First-principles data

PBEsol ΔSCF on r2SCAN+rVV10 geometries predicts that a Nb atom (in Cl4Nb; bonded to 4 Cl, and to O and 2 Ir of the surface) of reacted NbCl5 (split into Cl4Nb (on Ir and O) and Cl (on Ir)) on Ir(111)-(2×2) with 0.25 ML of O in fcc sites (at a coverage of 0.98/nm²) (remark: not checked against measurements; other products may be lower; less sure for a transition metal in a compound) has a core-level Nb 3d5/2 binding-energy shift (relative to Nb bonded to 5 Cl in gaseous NbCl5, after adding the adsorbate-free surface's work function) of -3.72 eV.
RPBE ΔSCF on r2SCAN+rVV10 geometries gives a Nb atom (in Cl2Nb; bonded to 2 Cl, and to 4 Mo of the surface) of reacted NbCl5 (split into Cl2Nb (on Mo) and 3 × Cl (on Mo)) on pristine Mo(110) (at a coverage of 0.89/nm²) (remark: not checked against measurements; other products may be lower; less sure for a transition metal in a compound) a core-level Nb 3d5/2 binding-energy shift (relative to Nb bonded to 5 Cl in gaseous NbCl5, after adding the adsorbate-free surface's work function) of -6.45 eV.